Simulation summary

Q: What does DFT (PBE) give for TiZrSi4(110) surface in F222 (8.6 Å thick film)?
A: The vacuum work function is 3.97 eV.

Q: What does DFT (r2SCAN) give for Al2CuCoRu2(100) surface in Cmmm (6.2 Å thick film) (remark: doubtful)?
A: The vacuum work function is 4.69 eV.

Task: estimate the DFT (LDA) result for a two-dimensional structure of ReWMoS5Se (remark: doubtful).
Answer: vacuum work function 4.31 eV

Q: What does PW91 give for a (0001)-oriented slab of lead (Pb) (~12 Å thick, outermost Pb replaced by Na)?
A: The vacuum work function is 3.12 eV.